{"formula": "amorphous Al2O3 with 7.2 F per nm²", "case": "etch step HF(g) → F (on 1 Al) + H (on 1 O), with the surface's O-Al and O-Al parted (HF splitting its H-F bond, starting over Al and O), 1.11 nm² cell", "xc": "RPBE//r²SCAN+rVV10", "remark": "not checked against measurements; one patch of a glass that a learned potential made; other bonds change too; the surface is metastable, as it has a lower form", "energy of the same dissociation (from the separated reactants to its lowest product found, which may be bonded otherwise than in the equation) [eV]": -1.48}